Calculated properties

| crystal | symmetry | functional | calculated smallest direct gap [eV] |
|---|---|---|---|
| HfSiO4 | I41/amd | r²SCAN+SOC | 6.366 |
| cubic Mg4TeSe3 | Pm-3m | SCAN | 1.829 |